Calculated properties

| compound | space group | functional | shear modulus of elasticity [GPa] | elastic modulus (E) [GPa] | Poisson's ratio (μ) | volumetric mass density [g/cm³] | hydrostatic bulk modulus [GPa] | elastic anisotropy (universal index) |
|---|---|---|---|---|---|---|---|---|
| cubic Ag1 Mg1 Pd1 Sn1 | F-43m, No. 216 | r²SCAN | 26.9 | 74.0 | 0.38 | 8.32 | 99.4 | 6.0 |